Computed values

Calculations on the nearest metal to an H on metal at an O vacancy holding one H (charge +1) in amorphous oxide of In and Ga in the atomic ratio 1:5 with HSE06 on r2SCAN geometries (remark: such values missed their lab check; a learned potential made the glass; some sites include a lasting rearrangement of the glass) yield an arithmetic mean of the unsigned ⁷¹Ga quadrupole couplings C_Q (eQV_zz/h) at 6 such gallium sites of 20.8 MHz, a ⁷¹Ga nuclear quadrupole coupling constant C_Q (smallest absolute value, 6 sites with Ga in that position) of 10.1 MHz, a greatest absolute value of e²qQ/h (C_Q) for ⁷¹Ga among 6 such sites occupied by gallium of 37.3 MHz, a 1σ spread of the ⁷¹Ga NQCC (C_Q, absolute value) across 6 Ga-occupied sites of 9.1 MHz, a size of the quadrupole coupling C_Q of ⁷¹Ga (mean over the 3 sites where it's bonded to 3 O and 1 H) of 26.6 MHz and a size of the quadrupole coupling C_Q of ⁷¹Ga (mean over the 3 sites where it's bonded to 4 O and 1 H) of 15.0 MHz.

Calculations on the reaction Mo(PhEt)2 → C16H19Mo* + H* (by C-H scission, on the surface's metal atoms; Mo(PhEt)2 = bis(ethylbenzene)molybdenum) at a full inhibitor layer of pyridine (bound by pyridine → C5H4N* + ½ H2; 4.5 per nm²) on clean TiN(100) (lateral cell area: 1.78 nm²) with r2SCAN+rVV10 (remark: its electronic state is in doubt; other bonds change too; the inhibitors move aside, over an unknown barrier) yield a net Bader charge of the reacting Ti atom at the TS of 1.91 e, a net Bader charge of the reacting C atom at the TS of -0.31 e and a net Bader charge of the reacting H atom at the TS of 0.19 e.

Calculations on wurtzite GaN with Be on 16.7% of the cation sites and Sn on 16.7% of the cation sites (stress-free, one quasi-random Ga32Be8Sn8N48 cell) with hybrid DFT (HSE06) (remark: not checked against measurements) yield a k_t² of 1.9 %.

With r2SCAN+rVV10//rev-vdW-DF2, we obtain for the reaction Ni(iPr-dad)2(g) + 2 SiH3N(CH3)2(g) → NiSi2(s) + iPr-dad(g) + CH3CHCH2(g) + 5/3 CH2CCH2(g) + 4 HCN(g) + 26/3 H2(g) (iPr-dad: 1,4-diisopropyl-1,4-diazabutadiene) (remark: this method missed its lab check, putting depositions too far uphill) a ΔEel for the reaction of 12.56 eV, a free energy of reaction, ΔGr, at 200 °C and a partial pressure of 1 bar for each gas of 1.53 eV, a free energy of reaction, ΔGr, at 300 °C and a partial pressure of 1 bar for each gas of -0.37 eV and a free energy of reaction, ΔGr, at 400 °C and a partial pressure of 1 bar for each gas of -2.28 eV.

Calculations on gaseous FeBr(CO)2⁻ (triplet, anion of: bromodicarbonyliron) with ωB97X-D3(BJ) yield a Hirshfeld charge on Fe of -0.02 e, a Hirshfeld charge on Br of -0.45 e, a net charge on each carbonyl ligand from Hirshfeld population analysis of -0.27 e, a Hirshfeld spin population on the Fe atom of 2.40, a Hirshfeld spin population on the Br atom of 0.08 and a Hirshfeld spin per CO of -0.24.

Calculations on SiH3OC(CH3)(CHC(CH3)(O))(a) → SiH2OC(CH3)(CHC(CH3)(O))(a) + H(a) on copper(111) with RPBE//rev-vdW-DF2 (remark: a lower, chelated state may have been missed; it probably has a faster way to split; the reactant is unbound in this method, so this means little) yield a forward activation barrier from the adsorbed reactant of 0.07 eV.

With DFT (r2SCAN), we obtain for interstitial Cr in monoclinic ZrO2 in P21/c (remark: a lower state may be missing) a number of unpaired spins in charge state +5 of 1, a number of unpaired spins in charge state +4 of 2, a number of unpaired spins in charge state +3 of 3, a number of unpaired spins in charge state +2 of 4, a number of unpaired spins in charge state +1 of 3 and a number of unpaired spins in charge state 0 of 2.

With RPBE//rev-vdW-DF2, we obtain for the (103) facet of ZrAl3 in #139 (outer planes as cut: Al/Al/Al/Zr at depths of 0.0/0.4/0.8/1.2 Å, axes: 4.0 × 4.0 × 17.3 Å) (remark: not checked against measurements) a γ_surf (at mid-range chemical potentials) of 1.54 J/m^2.

With rev-vdW-DF2, we obtain for an adlayer of CH3C on Al/Ir-terminated IrAl(110) (1.02 nm² cell) (remark: not checked against measurements; at best metastable in rev-vdW-DF2; a forced packing, past saturation) a ΔEf per adsorbate at 11.7 nm^-2 vs. CH4(g) and H2(g), mean of 3.14 eV.

Calculations on the Be + O system (two neutral atoms in free space) (ΔE = E_pair − ΣE_atom, lowest electronic state identified) with scalar-relativistic MP2 (remark: not checked against measurements; less sure, as one determinant describes the pair poorly) yield a two-body interaction energy at 0.07 Å separation of 4336.9 eV, a two-body interaction energy at 0.1 Å separation of 2628.0 eV and a two-body interaction energy at 0.125 Å separation of 1871.8 eV.

With DFT (r2SCAN), we obtain for the recoil ejection of Cl from the surface of dimerized Si(100) (2×1) carrying 1.7 Cl atoms/nm² on former H sites of an adlayer of one H per dimer atom (Cl recoil perpendicular to and away from the surface, outermost site, 1 Cl–Si surface bond, cell area 1.18 nm², 0 K) a pre-recoil Cl–Si bond distance between the kicked species and the surface of 2.08 Å and a q(Cl) of the kicked atom (Bader partitioning, before recoil) of -0.75 e.

Calculations on an interstitial K atom in rutile (TiO2) with DD-RSH-CAM (remark: a lower state may be missing; this method missed its lab check on levels) yield an E_ZPL (hole capture, initial charge 0) of 3.39 eV, a relaxation energy E_rel (hole capture, initial charge 0) of 1.00 eV, a ⟨ħω⟩ (h⁺ capture, initial q = 0) of 80 meV, a lower bound on the electron–phonon coupling strength (Huang–Rhys S) for hole capture at defect charge 0 of 12.5, a classical hole capture barrier from the configuration coordinate diagram (initial charge 0) of 1.41 eV and an emission peak energy for radiative hole capture in charge state 0 of 2.38 eV.

With optB88-vdW//r2SCAN+rVV10, we obtain for the reaction SiPh(OMe)3 → SiPh(OMe)2* + OMe* (SiPh(OMe)3 = trimethoxy(phenyl)silane) on bare W(110) (1.13 nm² cell) (remark: not checked against measurements) a reaction energy with the products still adsorbed and the surface annealed, referenced to the separated reactants of -3.96 eV.

Calculations on the water-induced splitting of the Si–N linkage of Si(OH)3-NH2 (a molecular model of silicon nitride) in aqueous media (associative reaction in pure water with 4 more waters included explicitly) with DLPNO-CCSD(T)/CBS//B3LYP-D4 plus ωB97M-V/SMD solvation (remark: this method missed its lab check; ωB97M-V's Si-N barriers are far below those from measured etch rates) yield a ΔG‡ at 25 °C (maximum rise in G from the reactants or any prior minimum) of 64.7 kJ/mol and a decadic logarithm of the Eyring–Polanyi rate per bond in s⁻¹ at 25 °C in neat water of 1.5.

Calculations on cyclo[C(CH2CH3)(O)CCHCHCHCH](ads) + O(ads) → cyclo[C(CH2CH3)(O)CCCHCHCH](ads) + OH(ads) on Mo(321) with harmonic transition-state theory on rev-vdW-DF2 (remark: this method missed its lab check on barriers) yield a log10(kf/s⁻¹) at 200 °C, per site at unit coverages of 1.6, a log10(kf/s⁻¹) at 300 °C, per site at unit coverages of 3.7, a log10(kf/s⁻¹) at 400 °C, per site at unit coverages of 5.3 and a log10 of the reverse reaction rate per site in s⁻¹ at unit coverages and 300 °C of 3.1.

Calculations on Te on Si's site at the single Shockley stacking fault (4,2) on (0001) in SiC in P63mc (6H polytype, Zhdanov numbers counted towards the Si face, charge 0) with DFT (r2SCAN) yield a QTAIM charge of Te in the site adjacent to the fault plane of 1.24 e, a d_min(Te–X) at the site nearest the fault plane, X = any neighboring atom of 2.086 Å, a Bader charge of Te far from the fault of 1.21 e, a Te nearest-neighbour distance far from the fault plane of 2.094 Å and a relaxation volume far from the fault of 11.0 Å³.

With r2SCAN ΔSCF on r2SCAN+rVV10 geometries, we obtain for an O atom (bonded to H and C, and to Co of the surface) of intact adsorbed EtOH on pristine cobalt (0001) substrate (surface concentration Γ = 1.19 nm⁻²) (remark: not checked against measurements) a core-level O 1s binding-energy shift (relative to O bonded to H and C in gaseous EtOH, after adding the adsorbate-free surface's work function) of -0.68 eV, an initial-state part of the O 1s shift (relative to O bonded to H and C in gaseous EtOH, after adding the adsorbate-free surface's work function) of 2.38 eV and a final-state (screening) part of the O 1s shift (relative to O bonded to H and C in gaseous EtOH, after adding the adsorbate-free surface's work function) of -3.06 eV.

Calculations on the gas-phase EI fragmentation pathway SnFI + e⁻ → SnI + F⁺ + 2e⁻ with ωB97M-V//ωB97X-D3(BJ) (remark: not checked against measurements) yield a thermodynamic energy threshold E_thr at 0 K of 22.37 eV.

Calculations on heavily doped SiGe (F-43m) with 3.12% substitution of Si by P ([P] = 7.3×10²⁰ cm⁻³) (ordered-alloy model without spin-orbit coupling, periodic arrangement of neutral dopant atoms, undoped bulk r2SCAN cell dimensions) with DFT (r2SCAN) (remark: not checked against measurements) yield a band velocity at EF normalised to the undoped value after correction for band folding by the dopant array of 0.94, a spectral weight of the unfolded band at the Fermi surface of 78 %, a fraction of the band's weight on phosphorus at the Fermi surface of 7.4 % and a host band weight on the substitution site before doping (at the Fermi surface) of 1.5 %.

With HSE06-D3(BJ)//r2SCAN+rVV10, we obtain for the reaction O-H* + AlCl3 → O-AlCl2* + HCl (first ligand exchange) on amorphous HfO2 with 6.7 OH per nm² (1.19 nm² cell) (remark: not checked against measurements; a more strongly bound state lies off this path; one patch of a glass that a learned potential made) an adsorption energy before reaction (negative if bound) of -2.94 eV.

With hybrid DFT (HSE06), we obtain for Ir on C's site in C in Fd-3m a spectral width of the emission at T = 300 K (h⁺ capture, initial q = 0) of 0.41 eV.

With r2SCAN+rVV10//rev-vdW-DF2, we obtain for the reaction Co(CO)* → Co* + CO* on Si-terminated CoSi2(111) precovered with 16.1 Si per nm² (1.12 nm² cell) (remark: this method puts whole depositions too far uphill) an energy of reaction with all species adsorbed separately of 1.85 eV.

With r2SCAN ΔSCF on r2SCAN+rVV10 geometries, we obtain for a surface Al atom (bonded to 5 O, and to O of the adsorbate; 1.9 Å below the adsorbate-free surface's top heavy atom) beside intact adsorbed tBuOH on Al2O3 (amorphous, 7.2 surface OH per nm²) (surface concentration Γ = 0.90 nm⁻²) (remark: one small patch, and a learned potential made the glass; the surface is metastable, as it has a lower form; its calibration, in a metal, may not carry over) an EB(Al 2p3/2) (adsorbate-free surface E_vac = 0, calibrated to one experimental line) of 79.98 eV.

Calculations on the reaction Cu* + CNCH3(g) → Cu(CNCH3)* at a top Cu atom (originally bonded to 3 Cl) on CuCl(110) (1.60 nm² cell) with r2SCAN+rVV10 (remark: not checked against measurements; the whole slab distorted, so it may not be the real surface) yield a reaction energy of the ligand's uptake of -1.51 eV.